{"formula": "freestanding (001)-oriented Hf0.5Zr0.5O2 thin film 12 cation layers thick, cut from the ferroelectric orthorhombic Pca2_1 phase", "case": "polar axis c, Hf and Zr in alternate planes, bare, faces named by its polarization as cut", "xc": "r2SCAN+rVV10", "remark": "not checked against measurements; the film left that phase as it relaxed, and what it became depends on the search", "average bond length in cation layer 7 from the positive polar surface [Å]": 2.134, "average bond length in cation layer 8 from the positive polar surface [Å]": 2.133, "average bond length in cation layer 9 from the positive polar surface [Å]": 2.130, "average bond length in cation layer 10 from the positive polar surface [Å]": 2.128, "average bond length in cation layer 11 from the positive polar surface [Å]": 2.120, "average bond length in cation layer 12 from the positive polar surface [Å]": 2.056}
{"formula": "Ir adatom on free-standing graphene with a divacancy having 4 edge C atoms substituted by O", "xc": "HSE06+rVV10 on r2SCAN+rVV10 geometries", "remark": "not checked against measurements; a lower state that displaces an atom of the sheet isn't counted", "barrier to cross the sheet from its most stable binding site [eV]": 2.02}
{"formula": "amorphous In-Ga-Zn oxide (In:Ga:Zn = 4:2:3)", "case": "O atom (bonded to 3 In and 1 Zn; 2.90 Å from the defect) at interstitial H (charge -1; as H on metal; nearest metals Zn at 1.7 Å, Zn at 1.8 Å, In at 2.4 Å, In at 3.2 Å and Ga at 3.2 Å)", "xc": "HSE06 on r2SCAN geometries", "remark": "such values missed their lab check; a learned potential made the glass; usually not the lowest form at this charge; includes a lasting rearrangement of the glass", "¹⁷O C_Q [MHz]": -1.43}
{"formula": "amorphous SiO2 with 4.1 OH per nm², carrying the product of O-H* + MoOCl4 → O-MoOCl3* + HCl", "case": "reaction MoOCl3* + H2 → MoHCl3(OH)*, 1.45 nm² cell", "xc": "rev-vdW-DF2//r2SCAN+rVV10", "remark": "not checked against measurements; one patch of a glass that a learned potential made; the slab has a lower form", "activation energy Ea referenced to the adsorbed state [eV]": 2.19, "ΔETS (vs. separated reactants) [eV]": 2.17, "ΔEr for forming the adsorbed products from the non-interacting reactants [eV]": 1.14}
{"formula": "monoclinic HfO2", "case": "Hg-for-Hf substitution, net spin 1 μB at charge -1 and 0 μB at charge -2", "xc": "r2SCAN", "remark": "such barriers missed their lab check, and real ones can be far lower", "classical thermal barrier for electron capture from the 1D configuration-coordinate model, starting charge state -1 [eV]": 2.06}
{"formula": "conversion of adsorbed MoF6 and adsorbed zinc into adsorbed MoF5 and adsorbed ZnF on Mo(110)", "xc": "optB88-vdW//rev-vdW-DF2", "remark": "the same calculation in rev-vdW-DF2 missed its lab check; an adsorbed state has a lower form, perhaps behind a barrier; only an estimate, as no saddle converged; further bonds break past the saddle", "transition-state energy relative to the separately adsorbed reactants [eV]": 0.57}
{"formula": "beta-Ga2O3", "sg": "C2/m", "case": "vacancy on Ga's site, tetrahedral Ga site, charge -3", "xc": "PBEsol", "remark": "a lower structure may have been missed; this charge state may not be the stable one", "distance from the vacancy site to its 2 nearest O neighbors [Å]": 1.91, "d(vacancy–O) for the 3rd closest O [Å]": 1.99, "distance of the 4th nearest oxygen atom from the vacant lattice site [Å]": 2.02}
{"formula": "4H-SiC", "sg": "P6_3mc, #186", "case": "vacancy-vacancy pair (v(Si)–v(C)), 4H polytype, charge -1, spin 1/2, on the quasi-cubic site of C and the quasi-cubic site of Si, about Cs symmetry, nucleus: C with 4 Si at 1.88 to 1.90 Å, 2.93 Å from the atom with the most spin, mean of 2 alike", "xc": "HSE06", "¹³C hyperfine tensor eigenvalue with the smallest absolute value [MHz]": 10.2, "¹³C hyperfine tensor eigenvalue with the second-largest absolute value [MHz]": 10.3, "¹³C hyperfine principal value Azz (largest in magnitude) [MHz]": 23.3, "core-polarization correction to the ¹³C Fermi-contact hyperfine coupling [MHz]": -4.40}
{"formula": "gaseous GeHF", "case": "name: fluorogermylene", "xc": "ωB97M-V without VV10//ωB97X-D3(BJ)", "remark": "not checked against measurements", "rotationally averaged electronic polarisability in the static limit [Å3]": 4.96}
{"formula": "HI adsorbed on the (010) surface of ScSi with mixed Sc/Si termination (lattice parameters c < a < b)", "xc": "detailed balance with unit sticking on rev-vdW-DF2", "remark": "this method missed its lab check on binding energies", "log10 of the thermal desorption rate constant k_des in s⁻¹ at 200 °C": 7.7, "log10 of the thermal desorption rate constant k_des in s⁻¹ at 300 °C": 8.9, "log10 of the thermal desorption rate constant k_des in s⁻¹ at 400 °C": 9.8}
{"formula": "clean (0001)-oriented α-Al2O3 surface", "case": "Cl atom (in Cl3Ge; bonded to Ge, and to Al of the surface) of reacted GeCl4 (split into Cl3Ge (on Al and O) and Cl (on Al)), coverage 0.73 per nm²", "xc": "PBEsol ΔSCF on r2SCAN+rVV10 geometries", "remark": "its lab check passed, but had no case like this; other products may be lower", "EB(Cl 2p3/2) (adsorbate-free surface E_vac = 0, calibrated to one experimental line) [eV]": 205.69}
{"formula": "the reaction SiBr2I* → SiBrI* + Br* on Si-terminated hexagonal MoSi2(10-11)", "xc": "rev-vdW-DF2", "remark": "not checked against measurements; the surface itself rearranges", "ΔE_rxn (species adsorbed separately) [eV]": -0.83}
{"formula": "amorphous In-Ga-Zn oxide (In:Ga:Zn = 5:1:6)", "case": "O atom (bonded to 2 In, 1 Ga and 1 Zn; 2.68 Å from the defect) at an O vacancy holding one H (charge -1; as H on metal; the missing O was bonded to 4 In; nearest metals In at 1.7 Å, In at 2.2 Å, In at 2.3 Å, In at 2.6 Å and In at 3.7 Å)", "xc": "LAK on r2SCAN geometries", "remark": "such values missed their lab check; a learned potential made the glass; it may ionize in a larger cell; metals trap two of the electrons, and in HSE06 such forms are almost never as stable as charge +1", "¹⁷O C_Q [MHz]": 2.22}
{"formula": "Hf", "sg": "P6_3/mmc, #194", "case": "glide on (0001) with slip vector 1/3[2-1-10]", "xc": "PBEsol on r2SCAN geometries", "remark": "not checked against measurements; the true top may lie between two points", "unstable stacking fault energy γ_usf with in-plane relaxation also allowed [mJ/m²]": 441}
{"formula": "hexagonal CdS", "case": "Sn-for-Cd substitution", "xc": "r2SCAN+rVV10", "N_unpaired (q = +2)": 0.0, "N_unpaired (q = +1)": 1, "N_unpaired (q = 0)": 0.0, "local magnetic moment on the Sn atom in charge state +1, within its PAW sphere [Bohr magnetons]": 0.19}
{"formula": "aqueous-phase hydrolysis of the Ge-O linkage by H3O⁺ in the GeCl2(OH)-OGeH3 cluster representing GeO2", "case": "3 further explicit waters, etchant at 1 mol/L, associative path", "xc": "r2SCAN-D4/SMD//B3LYP-D4", "remark": "this method missed its lab check; the change with temperature is unreliable", "log₁₀(k_TST/s⁻¹) per bond (80 °C, [etchant] = 1 M)": 2.9, "log₁₀(k_TST/s⁻¹) per bond (160 °C, [etchant] = 1 M)": 2.8}